* YAgO (space group P4/nmm): BLYP ΔEf -2.22 eV atom⁻¹